Within r²SCAN+D3(BJ), SbAsS2I2 [P21/m] (4 + 4 superlattice) is found to have a mean nearest-neighbour (NN) distance of antimony for a coordination number of 3 of 2.612 Å and a mean nearest-neighbour (NN) distance of arsenic for a coordination number of 3 of 2.470 Å.